Calculated properties

crystal, space group, case, method, remark, result
amorphous Al2O3 with 7.2 OH per nm², -, "reaction [C2H5O]* + MoOCl4 → Cl* + [C2H5O]MoOCl3 at a full inhibitor layer of ethanol (bound by EtOH + OH* → C2H5O* + H2O; 5.4 per nm²), 1.11 nm² cell, gas at 10 Pa", transition-state theory on r2SCAN+rVV10, "not checked against measurements; from a constrained structure, not a true saddle; one patch of a glass that a learned potential made; the slab has a lower form; with estimated vibrations", "Arrhenius activation energy at 400 °C, relative to the adsorbed state 0.30 eV; log10 of the prefactor of the reaction from the adsorbed state in s⁻¹ at 400 °C 12.8; log10 of the rate constant from the adsorbed state in s⁻¹ at 400 °C 10.6; log10 of the reverse rate constant in s⁻¹ at 400 °C 8.6; log10 of the reactive sticking coefficient at 400 °C -3.2"
low-density a-InGaZnO4 model with ρ = 5.53 g·cm⁻³, -, "Zn atom (bonded to 4 O; 2.43 Å from the defect) at interstitial H (charge -1; as a hydroxyl; nearest metals Ga at 2.2 Å, Zn at 2.4 Å, In at 2.7 Å, Ga at 2.8 Å and Zn at 2.9 Å)", HSE06 on r2SCAN geometries, "such values missed their lab check; a learned potential made the glass; metals trap two of the electrons, and in HSE06 such forms are almost never as stable as charge +1; includes a lasting rearrangement of the glass", C_Q (e²qQ/h) of ⁶⁷Zn 36.2 MHz
gaseous Si(NMe2)2(OiPr), -, name: bis(dimethylamido)(isopropoxo)silicon, ωB97M-V//ωB97X-D3(BJ), -, "ΔE_relax (cation, neutral geometry → cation geometry) -1.64 eV; E(anion//anion) − E(anion//neutral) -0.80 eV"
bulk ferroelectric HfO2 (Pca2_1), -, at zero stress, r2SCAN+rVV10, not checked against measurements, edge a of its 12-atom cell 5.221 Å; edge b of its 12-atom cell 5.012 Å; edge c of its 12-atom cell 5.035 Å
gaseous BH(NMe3)⁺, -, "doublet, cation of: hydrido(trimethylamine)boron", ωB97X-D3(BJ), -, zero-point energy 3.656 eV
khatyrkite (copper dialuminide), -, Ag-on-Al substitution (Ag_{Al}), RPBE, not checked against measurements, minimum principal component of the elastic dipole tensor (positive = expansive) -0.5 eV; median of the three elastic dipole tensor eigenvalues (positive when the crystal tends to expand) 1.5 eV; largest principal value of the elastic dipole tensor (positive for lattice expansion) 3.3 eV
an isolated pair of neutral H and Au atoms, -, "lowest electronic state found, spin-unrestricted", scalar-relativistic r2SCAN, -, ⟨S^2⟩ at 0.3 Å separation 0.00; ⟨S^2⟩ at 0.35 Å separation 0.00; ⟨S^2⟩ at 0.4 Å separation 0.00; ⟨S^2⟩ at 0.45 Å separation 0.00; ⟨S^2⟩ at 0.5 Å separation 0.00; ⟨S^2⟩ at 0.6 Å separation 0.00
silicon (Si), -, "Al–Al defect pair (Al_{Si}–Al_{Si}), charge -1, spin 1/2, about D3d symmetry, nucleus: Si with 4 Si at 2.34 to 2.36 Å, 3.89 Å from the atom with the most spin, mean of 12 alike", HSE06, the isotropic part lacks core polarization, isotropic HFCC of ²⁹Si 1.27 MHz; ²⁹Si anisotropic HFCC A_aniso (A∥ = A_iso + 2A_aniso) 0.12 MHz
α-quartz silica, P3221, "Ge–F defect pair (Ge_{Si}–F_{i}), charge -1, atom: O with 1 Si at 1.62 Å and 1 Ge at 1.79 Å, 1.8 Å from the defect", PBEsol ΔSCF on r2SCAN geometries, such values missed their lab check, O 1s binding energy shift with respect to the pristine bulk -1.86 eV
amorphous indium gallium zinc oxide with an atomic ratio of In:Ga:Zn = 3:2:1, -, "Ga atom (bonded to 4 O at 1.81 to 1.88 Å) (the lower in coupling of 2 such), defect-free quenched configuration #2", r²SCAN, such values missed their lab check; a learned potential made the glass, NQCC C_Q for Ga-71 11.7 MHz; asymmetry ηQ of the quadrupole coupling tensor 0.85
gas-phase dissociative ionization e⁻ + Si(CH2SiMe3)(OMe)3 → Si(CH2SiMe3)(OMe)2 + OCH3⁺ (rearranged) + 2 e⁻, -, -, B2GP-PLYP-D3(BJ)//ωB97X-D3(BJ), not checked against measurements, reaction threshold energy from thermochemistry at 0 K 12.39 eV
the reaction cyclo[CH2CH2CHCHCH]* → CpH* + H* on Co/Si-terminated CoSi(100), -, -, rev-vdW-DF2, -, "breaking C-H bond distance at the TS 1.53 Å; ν‡ (magnitude of the imaginary frequency, fixed slab) 747 cm⁻¹; net QTAIM charge on the adsorbate in the transition state -0.72 e; zero-point energy correction to the forward activation energy -0.16 eV"
gaseous SnCl4, -, name: tin tetrachloride, ωB97M-V//ωB97X-D3(BJ), -, Cl 3p character of the vertically ionized orbital 100 %; rms radius of the hole orbital for vertical ionization 2.2 Å
HZO (HfZrO4), Pc, "Si–H defect pair (Si_{Hf}–H_{i}), polar orthorhombic phase, Hf and Zr in alternate (001) planes, charge +1, atom: Si with 6 O at 1.77 to 1.88 Å, part of the defect", PBEsol ΔSCF on r2SCAN geometries, such values missed their lab check; the frozen core may make Si's shifts 10 to 20% too large, Si 2p XPS chemical shift vs. Si on the Hf site (q = 0) 0.16 eV
amorphous In-Zn-O with In:Zn = 1:3, -, "O atom (bonded to 1 In and 3 Zn; 2.95 Å from the defect) at an O vacancy holding one H (charge -1; as H on metal; the missing O was bonded to 4 Zn; nearest metals Zn at 1.3 Å, Zn at 1.7 Å, Zn at 1.7 Å, Zn at 2.8 Å and In at 3.3 Å)", LAK on r2SCAN geometries, "such values missed their lab check; a learned potential made the glass; it may ionize in a larger cell; metals trap two of the electrons, and in HSE06 such forms are almost never as stable as charge +1; includes a lasting rearrangement of the glass", ¹⁷O quadrupole coupling constant (C_Q) -1.31 MHz
NbH3 on Si-terminated NbSi2(10-12), -, -, rev-vdW-DF2, the surface itself rearranges, q_ads (Bader) -0.34 e; work function shift on adsorption at 1 adsorbate per 1.53 nm² -0.28 eV; highest-frequency harmonic mode of the adsorbate 1293 cm⁻¹